First-principles data

With vdW-DF-cx, we obtain for gallium-site germanium in rhombohedral LaAuGa₂ (R-3m, #166) (sublattice concentration 1/16) a density of states within about 0.4 eV of the Fermi level of 0.465 states/eV per atom.

With DFT-HSE06, we obtain for nickel-site aluminum in tetragonal PdNiZn₅ (P4/mmm, #123) (sublattice concentration 1/4) a density of states within about 0.4 eV of the Fermi level of 0.268 states/eV per atom.

With DFT-HSE06, we obtain for scandium-site zirconium in trigonal Sc₃RhGa₃Si₂ (P31m, #157) (sublattice concentration 1/9) a density of states within about 0.4 eV of the Fermi level of 0.261 states/eV per atom.

With HSE06+D3(BJ), we obtain for a neutral Li interstitial in NbWV2S8 (P3m1) (36-atom cell) a density of states within about 0.4 eV of the Fermi level of 0.149 states/eV per atom, a spin polarisation near the Fermi level of 2.37 %, a net spin moment of the cell of 9.659 μB and a largest spin moment on one atom of 1.252 μB.

With DFT-PBEsol, we obtain for a neutral missing indium atom in cubic Na₃AuIn₂ (Fd-3m, #227) (calculated in a cell of 24 atoms) a density of states within about 0.4 eV of the Fermi level of 0.379 states/eV per atom.

Calculations on tetragonal Ti₃Ir₄In (P4/mmm, #123) with r2SCAN+SOC yield a density of states within about 0.4 eV of the Fermi level of 0.598 states/eV per atom.

Calculations on orthorhombic SrAg₂InGa (Imm2, #44) with DFT-PBEsol yield a density of states within about 0.4 eV of the Fermi level of 0.470 states/eV per atom.

Calculations on tetragonal TaTiMo₂Al₁₂ (I4/mmm, #139) with rev-vdW-DF2 yield a density of states within about 0.4 eV of the Fermi level of 0.383 states/eV per atom.